Computed values

[DFT-HSE06] tetragonal ZnTiGa2 (P4/mmm): elastic stiffness coefficient c13 = 60.90 GPa, elastic stiffness coefficient c33 = 226.2 GPa, elastic stiffness coefficient c44 = 66.69 GPa, Poisson's ratio from the Hill-averaged bulk and shear moduli = 0.230, longitudinal sound velocity vl (polycrystalline) = 5.542 km/s, transverse elastic wave velocity in the polycrystal = 3.284 km/s
[DFT-PBEsol] tetragonal Ni3Sn (I4/mmm): elastic stiffness coefficient c13 = 166.8 GPa, elastic stiffness coefficient c33 = 241.7 GPa, elastic stiffness coefficient c44 = 95.31 GPa, Poisson's ratio from the Hill-averaged bulk and shear moduli = 0.336, longitudinal sound velocity vl (polycrystalline) = 5.368 km/s, transverse elastic wave velocity in the polycrystal = 2.666 km/s
[DFT-PBEsol] ScCu2TaO6 (R3) (remark: doubtful): elastic stiffness coefficient c13 = 138.9 GPa, elastic stiffness coefficient c33 = 259.9 GPa, elastic stiffness coefficient c44 = 29.92 GPa, maximum local spin moment = 0.626 μ_B, Poisson's ratio from the Hill-averaged bulk and shear moduli = 0.416, longitudinal sound velocity vl (polycrystalline) = 5.756 km/s
[DFT-PBEsol] tetragonal Ag2MnGeSe4 (I-42m): elastic stiffness coefficient c13 = 50.58 GPa, elastic stiffness coefficient c33 = 73.30 GPa, elastic stiffness coefficient c44 = 18.72 GPa, maximum local spin moment = 4.131 μ_B, Poisson's ratio from the Hill-averaged bulk and shear moduli = 0.386, longitudinal sound velocity vl (polycrystalline) = 3.674 km/s
[DFT-r2SCAN] ZrTa2Fe3 (P4/mmm): elastic stiffness coefficient c13 = 107.4 GPa, elastic stiffness coefficient c33 = 284.9 GPa, elastic stiffness coefficient c44 = 64.86 GPa, maximum local spin moment = 1.477 μ_B, Poisson's ratio from the Hill-averaged bulk and shear moduli = 0.305, longitudinal sound velocity vl (polycrystalline) = 4.871 km/s
[DFT-HSE06] trigonal SrPb2Te3 (P-3m1): elastic stiffness coefficient c13 = 29.71 GPa, elastic stiffness coefficient c33 = 59.83 GPa, elastic stiffness coefficient c44 = 35.46 GPa, Poisson's ratio from the Hill-averaged bulk and shear moduli = 0.250, longitudinal sound velocity vl (polycrystalline) = 3.209 km/s, transverse elastic wave velocity in the polycrystal = 1.852 km/s
[vdW-DF2] trigonal RhTeBr (P3m1): elastic stiffness coefficient c13 = 14.44 GPa, elastic stiffness coefficient c33 = 25.80 GPa, elastic stiffness coefficient c44 = 6.80 GPa, Poisson's ratio from the Hill-averaged bulk and shear moduli = 0.293
[DFT-r2SCAN] rhombohedral KLuS2 (potassium lutetium sulfide) (R-3m): elastic stiffness coefficient c13 = 25.95 GPa, elastic stiffness coefficient c33 = 85.67 GPa, elastic stiffness coefficient c44 = 31.24 GPa, Poisson's ratio from the Hill-averaged bulk and shear moduli = 0.227, longitudinal sound velocity vl (polycrystalline) = 4.494 km/s, transverse elastic wave velocity in the polycrystal = 2.672 km/s